Simulation summary

When grain-boundary O in bcc Mo, S3 (112)[1-10] symmetric tilt boundary (best interstitial site found, one segregated atom per 0.73 nm² of boundary plane) is calculated with r2SCAN meta-GGA (remark: this method missed its lab check), the segregation energy from an interstitial site in bulk Mo (negative if bound) is -1.60 eV.